{"compound": "cubic Ba2NiRhO6(111) surface", "space_group": "Fm-3m", "system": "terminated by a half layer of Ni over BaO3, from the bulk band edges", "method": "r2SCAN+U", "E_vac − E_VBM [eV]": 4.87}